First-principles data

## Ba3In4Sn2 (space group C2/m, monoclinic)
r2SCAN results
theoretical band gap: 0.00 eV